When interstitial Al in diamond cubic Si (Fd-3m) (charge +2, Td symmetry) is calculated with RPBE at r2SCAN's lattice, the mean distance from Al to 4 Si neighbours (for the defect's Al, 64-site cell, one k-point) is 2.485 Å.